HSE12s run on Ga₂SnBi₂ in I4/mmm finished: electronic DOS in a window of about ±0.4 eV centered on the Fermi energy = 0.473 states/eV per atom
HSE12s run on orthorhombic Cu₂GeSe₃ finished: electronic DOS in a window of about ±0.4 eV centered on the Fermi energy = 0.047 states/eV per atom
mBEEF run on Hf₂ZrNbS₈ in P3̄m1, P incorporated on the S sublattice (site 1 of 4), 1 in every 24 substituted finished: electronic DOS in a window of about ±0.4 eV centered on the Fermi energy = 0.281 states/eV per atom
DFT-HSE06 run on TiTaAl₂ in P4/mmm, neutral vacancy on the Al sublattice, 32 atoms per supercell finished: electronic DOS in a window of about ±0.4 eV centered on the Fermi energy = 0.490 states/eV per atom